Simulation summary

tetragonal P42/nmc phase of HfO2 with sulfur on 6.25% of the anion sites, Hf32O60S4 periodic cell, no epitaxial constraint, relaxed lattice / r2SCAN+rVV10 (remark: not checked against measurements; the tetragonal cell is distorted, and is tetragonal only on average) / average high-frequency dielectric constant ε∞ 5.01
monoclinic (P21/c) ZrO2 with N on 3.12% of the anion sites and Cl on 3.12% of the anion sites, Zr32O60N2Cl2 periodic cell, no epitaxial constraint, relaxed lattice / LDA (remark: not checked against measurements) / average high-frequency dielectric constant ε∞ 5.49
Gd-substituted m-phase Hf0.75Zr0.25O2 (P21/c) with a Gd cation fraction of 12.5% and a compensating O-vacancy fraction of 3.12%, zero external stress, random alloy modelled by one Hf21Zr7Gd4O62 SQS / LDA (remark: not checked against measurements) / average high-frequency dielectric constant ε∞ 4.94
tetragonal (P42/nmc) HfO2 with N on 3.12% of the anion sites and compensating vacancies on 1.56% of the O sites, clamped to the polar phase's (001) plane at 0% biaxial strain, in its own lowest orientation, Hf32O61N2 cell / r2SCAN (remark: not checked against measurements; the tetragonal cell is distorted, and is tetragonal only on average) / average high-frequency dielectric constant ε∞ 4.78
ZrO2:Se in the polar Pca21 orthorhombic phase, 3.12% anion-site substitution, Zr32O62Se2 periodic cell, no epitaxial constraint, relaxed lattice / r2SCAN+rVV10 (remark: not checked against measurements) / average high-frequency dielectric constant ε∞ 5.39
Sn-substituted ZrO2 with the tetragonal P42/nmc structure and an Sn cation fraction of 6.25%, εxx = εyy = -2% referred to the polar phase's (001) plane, this phase's own lowest-energy orientation, one SQS realization, Zr30Sn2O64 / r2SCAN (remark: not checked against measurements) / average high-frequency dielectric constant ε∞ 4.99